Calculated properties

When the (10-10) surface of NbCrSi [P-62m] (5.7 Å film) is calculated with HSEsol, the density of electronic states g(E) within roughly 0.2 eV on either side of the Fermi level is 0.466 states/eV per atom, the near-EF spin polarization is -52.31 % and the maximum local spin moment is 2.896 Bohr magnetons.

When the (101) tetragonal Mg5PdAg4 surface [#123] (film thickness 12.7 Å) is calculated with SOGGA, the density of electronic states g(E) within roughly 0.2 eV on either side of the Fermi level is 0.340 states/eV per atom.

We ran DFT (PBEsol) on a (100) film of SrZn2Al2 (about 8 Å thick (on the ordered crystal's own axes), with Si for the outermost Al) (remark: doubtful) and found that its density of electronic states g(E) within roughly 0.2 eV on either side of the Fermi level is 0.361 states/eV per atom.

We ran DFT (PBEsol) on the (100) tetragonal LaCuCoP2 surface [#119] (film thickness 5.9 Å) and found that its density of electronic states g(E) within roughly 0.2 eV on either side of the Fermi level is 0.700 states/eV per atom, its near-EF spin polarization is -1.56 % and its maximum local spin moment is 0.722 Bohr magnetons.